optB88-vdW//rev-vdW-DF2 gives CH3CHCH2 on the (211) surface of iridium precovered with 7.3 CO species per nm² (1.09 nm² of surface per periodic cell) (remark: the same calculation in rev-vdW-DF2 missed its lab check on clean surfaces; the layer rearranges into a higher form than its reference, and a lower one may exist; the layer has a lower arrangement that the search missed) an adsorption energy (negative if bound) of -1.49 eV and a change in adsorption energy from the clean surface (positive if weaker) of 0.47 eV. RPBE//rev-vdW-DF2 gives O3* on Rh(211) at an acac precoverage of 1.7 nm⁻² (1.78 nm² cell, acac: acetylacetonate) (remark: the same calculation in rev-vdW-DF2 missed its lab check on clean surfaces; an adsorbed state may be short-lived; only a state on top of the layer, and a chemisorbed one may have been missed; it may split as it lands) an adsorption energy (negative if bound) of -0.32 eV. r²SCAN+rVV10//rev-vdW-DF2 gives BH2I* on Mo(111) (remark: the same calculation in rev-vdW-DF2 missed its lab check; some starts fell apart, so it may be short-lived) an adsorption energy (negative if bound) of -0.72 eV and a formation energy (against BH3(g), HI(g) and H2(g)) of -1.42 eV. RPBE-D3//r²SCAN+rVV10 predicts that SiMe3(NMe2) adsorbed on bare diamond(100), with symmetric dimers (2×1) (intact molecule, surface coverage 0.99 nm^-2) (remark: the same calculation in r2SCAN+rVV10 missed its lab check; at best metastable, as a reacted form is lower in r2SCAN+rVV10) has an adsorption energy (negative if bound) of -0.43 eV.